Formula  Symmetry  Method  Result
Rh4GeSb3  Pm, No. 6  r2SCAN meta-GGA  bulk modulus 153 GPa
Bi5InHg2(001) surface  Cm, No. 8  RPBE  surface energy 0.01 J/m²
ZnSrO2(102) surface  Pnma, No. 62  r2SCAN+rVV10  surface energy 1.35 J/m²
YKSiS4  P2_1, No. 4  r2SCAN meta-GGA  depth of the self-trapped hole's level 1.69 eV; hole self-trapping energy 0.42 eV
ordered MgTe0.0625S0.9375(211) surface  I-43m, No. 217  r2SCAN meta-GGA  surface energy 0.86 J/m²
Sc3AlO6  Ia-3  HSE06 hybrid DFT  calculated least direct gap 4.81 eV
orthorhombic NiMnGe  Pnma, No. 62  r2SCAN meta-GGA  volume 13.2 Å³ per atom
ordered CdSe0.2S0.8  I-4m2, No. 119  HSE06 hybrid DFT  calculated least direct gap 1.93 eV; calculated band gap with spin-orbit coupling 1.86 eV